| formula | symmetry | theory | computed energy gap [eV] | experimental value |
|---|---|---|---|---|
| tetragonal CuAlSnSe₄ | I4̄, tetragonal | HSE06 | 1.2 | CuAlSnSe4 (tetragonal): band gap 1.9 eV |